formula; symmetry; system; method; result; measured
beta-Ga2O3; C2/m; (100) surface, 6.0 Å film; PBE0@PBE; theoretical energy band gap 4.72 eV; bulk Ga2O3 (β, C2/m): optical gap 4.7 eV (single crystal, (100) face, UV transmission)
MgAg; No. 166; (112̄0) facet, 8.9 Å film; DFT-LDA; work function φ 3.62 eV; -